At the r2SCAN level, a (010)-oriented Ca₂MgPAs surface in No. 36 (7.9 Å slab) shows a calculated energy gap of 1.5 eV.

At the r2SCAN level, a (100)-oriented Ti₆CoCu surface in No. 139 (10.5 Å slab) shows a calculated energy gap of 0.0 eV.

According to HSE06, a scandium-on-niobium substitution in β-Nb₂C (sublattice concentration 1/18) (remark: doubtful: it includes the strain energy of another functional's geometry) has a substitution energy E_sub of 0.7 eV.

At the HSE06+D3(BJ) level, ordered BiI₀.₅Br₂.₅ in No. 1 shows an E_form of -1.0 eV atom⁻¹.

According to HSE06, ZrTiTa₂N₄ in No. 25 has an electronic DOS in a window of about ±0.4 eV centered on the Fermi energy of 0.276 states/eV per atom.

At the SevenNet-l3i5+D3(BJ) (machine-learned potential) level, a neutral gallium vacancy (site 1 of 3) in Ga₃Al₂N₂P₃ in No. 8 (30 atoms per supercell, pure elements as reference) shows a formation energy of 2.0 eV.

According to r2SCAN+SOC, a tungsten-on-zirconium substitution (next to 6 C) in Zr₈In₂C₃N₃ in No. 164 (sublattice concentration 1/24) (remark: doubtful: it includes the strain energy of another functional's geometry) has a substitution energy E_sub of 2.2 eV.

At the r2SCAN level, a germanium-on-zinc substitution in InGaZnO₄ in No. 160 (sublattice concentration 1/4) shows a lattice constant a of 3.320 angstrom, a lattice parameter c of 26.26 angstrom, an average of the 4 shortest interatomic distances from the doping site of 2.139 angstrom and a change in cell volume per atom of 2.532 %.

At the PBEsol level, a (001)-oriented alpha-BaCu₂S₂ surface (5.1 Å slab) shows an ionization energy of 3.7 eV.

At the r2SCAN+D4 level, As substituting for Te (site 3 of 3) in Mg4Zn4S5Te3 in P3m1 (1 in 9) shows a substitution energy E_sub of 1.1 eV.

According to r2SCAN, a (100)-oriented CaAgCuSi₂ surface in No. 119 (4.1 Å slab) has an average nearest-neighbor distance ⟨d_NN⟩ of 2.489 angstrom, a vertical distance between the film's topmost and bottommost nuclei of 3.210 angstrom and a shortest interatomic distance of 2.321 angstrom.

At the HISS level, Zr₂NiGe₂ in No. 12 shows an electronic DOS in a window of about ±0.4 eV centered on the Fermi energy of 0.342 states/eV per atom.